When LaAl₂Si₂ (P-3m1) is calculated with DFT (PBEsol), the resistivity ρ at 300 K is 19.1 micro-ohm cm. When Ti3Au2C2 (R-3m) is calculated with DFT (r2SCAN), the resistivity ρ at 300 K is 38.3 micro-ohm cm. When Zr₅C₃S (P6₃mc) is calculated with DFT (r2SCAN), the resistivity ρ at 300 K is 38.8 micro-ohm cm. We ran DFT (r2SCAN) on Ti4GeSiN2 (P-6m2) and found that its resistivity ρ at 300 K is 17.6 micro-ohm cm. We ran DFT (r2SCAN) on Heusler Ni₂ZrAl and found that its resistivity ρ at 300 K is 57.9 micro-ohm cm. When CaMgHg₂ (Fm-3m) is calculated with DFT (PBEsol), the resistivity ρ at 300 K is 11.2 micro-ohm cm. When CaTi₂N₃ (P-3m1) is calculated with DFT (r2SCAN), the resistivity ρ at 300 K is 70.3 micro-ohm cm. When Li₂BeSi (P6₃/mmc) is calculated with DFT (r2SCAN), the resistivity ρ at 300 K is 26.1 micro-ohm cm. We ran DFT (PBEsol) on BaNi₂Si (P6₃/mmc) and found that its resistivity ρ at 300 K is 22.9 micro-ohm cm. When MgPd₂Al (Fm-3m) is calculated with DFT (PBEsol), the resistivity ρ at 300 K is 5.6 micro-ohm cm. When Ni2Po2Cl (R-3m) is calculated with DFT (r2SCAN), the resistivity ρ at 300 K is 25.5 micro-ohm cm. We ran DFT (r2SCAN) on ScNb₂B₆ (P6/mmm) and found that its resistivity ρ at 300 K is 9.3 micro-ohm cm.